Computed values

crystal  space group  case  theory  remark  theoretical bandgap energy [eV]
Y2AuPd3  P4mm  -  LDA  -  0.00
FeC6Ge2N6  P-3  at p = 1 GPa  PBEsol+DMFT  doubtful: the cells may differ in a second way, such as a distortion that only some of them made, so their differences needn't come from the stated change  3.69
Si3NbC2N2  R3m  -  HSE06  -  0.00
VZn5Ag2  I4/mmm  lattice fixed to that of VAu5Ag2  HSE06  -  0.00
Ge4Si5C3  P3m1  biaxially strained by +0.8% in the (0001) plane  HSE06  -  0.00
ordered Hg0.75Zn0.25S0.25Te0.75  R3m  -  HSE06  -  0.50
CrSbBi  C2/m  on the lattice of MoSbBi  rev-vdW-DF2  doubtful: it relaxed to a cell whose proportions differ from the given one's by over 8%  0.00
Ti8Pb  I4/mmm  -  HSE06  -  0.00
ordered Li3Sr2Ta0.5Nb0.5N4  C2  -  LC-ωPBE  -  8.85
ordered W0.25Mo0.75  Fm-3m  at p = 5 GPa  vdW-DF2  -  0.00
B11 TiAu  P4/nmm  biaxially strained by +1% in the (001) plane  HSE06  -  0.00
BaSeCl  Immm  -  r²SCAN  -  1.56
Nb2NiAl3  P6_3/mmc  -  r²SCAN  -  0.00
MnCo2Pb  Fm-3m  -1.5% uniaxial strain along [001]  PBEsol+SOC  -  0.00
Rb2PdF3Cl  Amm2  lattice fixed to that of K2PdF3Cl  DD-r2SCANH  -  5.56
Mg2Ni2Ga3  C2/m  lattice fixed to that of Mg2Ir2Ga3  PBEsol  -  0.00
Ni4BiSn2Sb  I4/mmm  -  rev-vdW-DF2  -  0.00
H-type lanthanum pyrosilicate  -  under uniaxial strain of +1.5% in the [010] direction, other dimensions fixed  r²SCAN  -  5.31
Mg3CdZn3O7  R3m  biaxially strained by -2.4% in the (0001) plane  vdW-DF-cx  -  0.60
Pt2Co3Si4  P3m1  -  HSE06  -  0.00
SrHfP2O8  P-3  -  HSE06  -  6.02
Ba4CuPdSi6  Fmm2  -  HSE06  -  0.00
Ni2AgSn  Amm2  -  HSE06  -  0.00
FeTi2Si2  Immm  +3% shear strain between [001] and [010]  HSE06  -  0.00